Simulation summary

According to r2SCAN+rVV10, Na2S4O6·2H2O in C2 has a K0 of 25 GPa.
According to r²SCAN, quaternary Heusler MnCoRhSn in F-43m has a mass density of 9.64 g/cm³, an energy relative to competing phases of 3 meV per atom, an E_coh per atom of 4.53 eV atom⁻¹ and an electronic density of states at the Fermi level N(EF) of 0.30 per eV per atom.
At the r²SCAN level, CaAsP2 in P-1 shows an average volume per atom of 21 Å³ per atom.
According to r2SCAN+rVV10, Rb2Te2 in P-62m has a net magnetization of 0.0 Bohr magnetons per atom.
According to PBEsol+DMFT at 600 K, SrMnN2 in P21/c has a proportion of states on the magnetic ions at the poorer edge of the DMFT band gap, defined as 0 if the gap is absent or set by a broad band of 0.00 % and a mean persistent Mn moment (DMFT) of 1.33 μ_B.
According to r2SCAN+rVV10, CoScCl in P-3m1 has an E_f of -1.2 eV atom⁻¹.
According to r²SCAN, Zn3CrN4 in Pmn21 has a shear modulus G of 69 GPa and a Young's modulus (Y) of 182 GPa.
According to r²SCAN, CrVS3 in P-1 has a shear modulus G of 51.1 GPa and a Young's modulus (Y) of 124 GPa.
According to r²SCAN, the (110) surface of K2Se3 in Cmc21 has a surface formation energy of 0.2 J/m².
According to r²SCAN, Sc5ZrCo4 in P4/mmm has a maximum local magnetic moment of 1.23 μ_B, a volume magnetization μ0M of 0.00 T, a spin polarization ratio at the Fermi energy (absolute value) of 0.00 % and a magnetic energy difference ΔE = E_other − EFM (lowest-energy other order) of -5 meV per magnetic atom.
At the r²SCAN level, Tb4Rh7Sb6 in Im-3m (remark: 4f moments left out) shows a net magnetization of 0.0 Bohr magnetons per atom.
At the the RPA on a reaction (on r2SCAN's orbitals) level, Mg2RhH4 in Immm shows a ΔE_RPA for H2 evolution of 0.23 eV per molecule.
At the r2SCAN+U level, Li5Fe3O8 in Cmc21 shows a mass density of 3.92 g/cm³ and an energy relative to competing phases of 62 meV per atom.
At the r²SCAN level, the (111) surface of Zr4Zn2O in Pbam shows a surface formation energy of 1.1 J/m².
According to r²SCAN, the (101) surface of Ca2Pt2Ge in Fdd2 has a surface formation energy of 1.1 J/m².
According to r²SCAN, LaMgNi4 in F-43m has a K0 of 118 GPa.
According to r²SCAN, Ti4SiC3 in P63/mmc has an E_f of -0.9 eV atom⁻¹.
At the r²SCAN level, CaFe6Ga6 in Immm shows a mass density of 7.03 g/cm³, an energy relative to competing phases of 43 meV per atom, an E_coh per atom of 3.82 eV atom⁻¹ and an electronic density of states at the Fermi level N(EF) of 0.54 per eV per atom.
At the r2SCAN+rVV10 level, SiSe2 in P21/c shows a K0 of 15 GPa.
According to r²SCAN, Cr23C6-type Ni23B6 has a shear modulus G of 97 GPa and a Young's modulus (Y) of 255 GPa.
At the the RPA on a reaction (on r2SCAN's orbitals) level, ZnIn2SnP4 in I-4 (reaction: uptake_O2) shows an energy released by reactive uptake of O2 in the random-phase approximation of 6.42 eV per molecule.
According to r²SCAN, YPt5Ga2 in I4/mmm has a K0 of 190 GPa.
At the HSE level, Sr9Ag2Cd4O14 in C2/m shows an E_f of -2.0 eV atom⁻¹.
According to r2SCAN+U, BiCu6O8Br in Fm-3m has a K0 of 151 GPa.